DFT results

| crystal | system | functional | remark | binding energy to the surface (negative if bound) [eV] |
|---|---|---|---|---|
| HI on C2H5-precovered Ru(0001) (5.9 C2H5/nm²) | 1.02 nm² cell | optB88-vdW//rev-vdW-DF2 | the same calculation in rev-vdW-DF2 missed its lab check on clean surfaces | -0.31 |